DFT results

Compound & Space group & System & Theory & Remark & Result \\
\hline
Fe-Co-Ni compound Fe$_7$Co$_5$Ni$_2$ & P4/mmm & - & PBEsol+DMFT & - & maximum dynamically screened moment of a d shell in the paramagnetic state 2.540 μ_B; maximum instantaneous local moment of a d shell 2.747 μ_B \\
Ga$_4$Al$_2$AsSb$_5$ & P1 & - & DFT-r2SCAN & - & cell length a 6.061 Å; b-axis lattice constant 7.426 Å; unit-cell edge length c 8.595 Å \\
C40 VGe2 & P6422 & - & DFT-PBEsol & - & DOS near E$_F$ (about ±0.4 eV) 0.528 states/eV per atom \\
Mn-Al-Ga compound MnAl$_2$Ga & P4$_2$/mnm & - & DFT (LDA) & - & net magnetic moment μ 0.15 Bohr magnetons per atom \\
ordered Hf$_{0.75}$Ti$_{0.25}$TaCr & P2/m & - & SevenNet-0 (machine-learned potential) & - & volume 16.9 Å³/atom \\
Ir-Rh-In compound IrRhIn$_2$ & Fm-3m & (110) surface plane, 6.8 Å film & DFT-r2SCAN & - & mean nearest-neighbor separation 2.729 Å; extent of the slab's atomic coordinates along the surface normal 4.833 Å; smallest interatomic separation 2.666 Å \\
HfTi3Ni3Si5 & Pm & neutral Ti vacancy (next to 4 Ni, 6 Si and 2 Ti), 24-atom cell & BEEF-vdW & - & DOS near E$_F$ (about ±0.4 eV) 0.638 states/eV per atom \\
Ga$_6$P$_5$As(10-10) slab & P31m & 11.6 Å film & HISS & - & theoretical direct band gap 2.642 eV \\
Gd2AgZn & P4/mmm & (110) surface, 5.1 Å film & PBEsol+U+SOC & doubtful: it includes the strain energy of another functional's geometry & E$_{surf}$ 1.11 J m-2 \\
Rb$_2$SrZn$_2$Se$_2$S$_2$ & Cm & - & DFT (LDA) & doubtful: it includes the strain energy of another functional's geometry & ΔE$_{mix}$ vs. C2/m Rb$_2$SrZn$_2$S$_4$ and C2/m Rb$_2$SrZn$_2$Se$_4$ 4.287 meV atom⁻¹ \\
rubidium iron iodide Rb$_2$FeI$_4$ & P2$_1$ & neutral missing iodine atom (VI) (site 1 of 4), 28-atom cell, from the pure elements & r²SCAN+rVV10 & doubtful: it includes the strain energy of another functional's geometry & defect formation enthalpy ΔH$_f$ 2.77 eV \\
Sc-Pd-Cu compound Sc$_3$Pd$_2$Cu & P4/mmm & - & SevenNet-l3i5 (machine-learned potential) & - & min. optical phonon freq. at Γ (imag. as negative) 51.85 1/cm \\
ordered K$_{1.5}$Na$_{1.5}$Bi & P3m1 & - & SOGGA11 & - & theoretical occupied-unoccupied gap 0.077 eV \\
ordered Zr$_{0.2}$Ti$_{0.8}$Fe(110) slab & P4/mmm & 8.4 Å film & v2-sregTM & - & DOS near E$_F$ (about ±0.2 eV) 0.885 states/eV per atom \\
Mg12In3Bi & P4/mmm & Zn substituting for Mg (site 1 of 5), 1 in 24 & DFT-r2SCAN & doubtful & DOS near E$_F$ (about ±0.4 eV) 0.349 states/eV per atom \\
ordered ZnTe$_{0.6}$Se$_{0.4}$ & C2 & - & DFT-PBEsol & doubtful & orientationally averaged electronic relative permittivity ε$_r$,∞ 8.554; isotropically averaged refractive index n(λ → ∞) 2.925 \\